Computed values

Compound & Space group & Case & expt. & Theory & Remark & me* [m_e] \\
\hline
Pb3TiO6 & No. 123 & - & - & LDA & - & 0.23 \\
GeHf5N8 & I-4 & - & - & PBE & - & 0.68 \\
Ga2Cd3SiO8 & No. 8 & - & - & WC & - & 0.19 \\
ordered Ba0.5Sr0.5F2 & No. 123 & - & - & PBEsol & - & 0.54 \\
Cs2Te3 & No. 36 & [100]–[010] shear strain: +0.75% & - & PBE+D3(BJ) & - & 0.45 \\
GeSb2Se2Te2 & No. 160 & - & - & r²SCAN & doubtful: the gap is so narrow that the bands may be inverted & 0.08 \\
ordered W0.75Mo0.25Se2 & No. 44 & +1% biaxial (001) strain at constant perpendicular cell length & - & GFN1-xTB (tight binding) & doubtful & 0.82 \\
ordered AlP0.25As0.75 & No. 8 & -2.25% isotropic strain within the (001) plane & - & GLLB-SC & - & 0.34 \\
AlGaAsSb & No. 160 & +1.5% isotropic strain within the (0001) plane & - & PBEsol & - & 0.08 \\
ZnCaO2 & No. 115 & - & - & LDA & - & 0.32 \\
GeSi9 & Cm & at 1.5 GPa & - & PBEsol & - & 0.26 \\
cubic barium zirconium oxide & - & under uniaxial strain of -0.8% in the [110] direction & - & PBE & - & 0.50 \\
GaIn3Se2S2 & No. 156 & - & - & LDA & - & 0.08 \\
alpha-stannous sulfide & - & - & electron mass 0.45 m_e (density-of-states, approximate) & rev-vdW-DF2 & - & 0.19 \\
AlGa2In2P5 & No. 8 & +2% biaxial (010) strain at constant perpendicular cell length & - & PBEsol & - & 0.09 \\
trigonal Se & P3221 & +0.8% biaxial strain in the (0001) plane & - & PBE+D3(BJ) & - & 0.11 \\
AgF2H & No. 166 & - & - & revPBE+D3(BJ) & - & 0.59 \\
cubic perovskite YAlO3 & Pm-3m & - & - & optB88-vdW & - & 0.47 \\
HfSn2S6 & No. 164 & - & - & RPBE & - & 0.54 \\
SnTiO3 & Imma & - & - & PBE & doubtful & 0.88 \\
CdPbS2 & No. 156 & - & - & WC & - & 0.41 \\
Al2SrSe4 & No. 66 & - & - & PBEsol & - & 0.21 \\
ordered Cd0.25Zn0.75Te & No. 156 & - & - & optB88-vdW & - & 0.06 \\
NbSe2Br2 & No. 12 & +3.6% biaxial (001) strain at constant perpendicular cell length & - & PBE & - & 0.61 \\